Simulation summary

K2PdP2S6 (space group Pnma) by r²SCAN+rVV10 shifted to the HSE06 gap → calculated E_onset − Eg 0.46 eV, E_onset (direct absorption, α = 10/μm) 3.07 eV, absorption coefficient at 589 nm from direct transitions 0.00 per μm, theoretical maximum power conversion efficiency of a 0.5 μm thick solar cell from direct absorption 7.7 %
K4HgP2 (space group R-3m) by r²SCAN+rVV10 shifted to the HSE06 gap → calculated E_onset − Eg 0.59 eV, E_onset (direct absorption, α = 10/μm) 2.54 eV, absorption coefficient at 589 nm from direct transitions 0.44 per μm, theoretical maximum power conversion efficiency of a 0.5 μm thick solar cell from direct absorption 14.3 %
BaAcAsTe (space group R3m) by r²SCAN+rVV10 shifted to the HSE06 gap → calculated E_onset − Eg 0.21 eV, E_onset (direct absorption, α = 10/μm) 1.95 eV, absorption coefficient at 589 nm from direct transitions 12 per μm, theoretical maximum power conversion efficiency of a 0.5 μm thick solar cell from direct absorption 25.1 %
Tl3BiS3 (space group P21/m) by r²SCAN shifted to the HSE06 gap + SOC → calculated E_onset − Eg 0.08 eV, E_onset (direct absorption, α = 10/μm) 1.76 eV, absorption coefficient at 589 nm from direct transitions 27 per μm, theoretical maximum power conversion efficiency of a 0.5 μm thick solar cell from direct absorption 27.1 %